First-principles data

compound & space group & method & remark & result \\
\hline
Pr₅Sn₄ & Pnma & DFT-r2SCAN & 4f levels left out & DOS(EF) (with SOC) 0.47 per eV per atom \\
Sr7GeN6 & Pbcn & r2SCAN shifted to the HSE06 gap & - & long-wavelength refractive index 2.38; ε∞ 5.65; n(589 nm) 2.59; long-wavelength Δn 0.007; birefringence (λ = 589 nm) 0.022; energy at which direct absorption first reaches 1 per micrometre 2.41 eV \\
Fe₂(TeO₃)Cl₂ & P2₁/m & r2SCAN+U+rVV10 & - & absolute local spin moment on Fe including SOC 3.39 μB \\
Na₄ZnAs₂ & R3̄m & r2SCAN+rVV10 & - & electron effective mass 0.20 m0 \\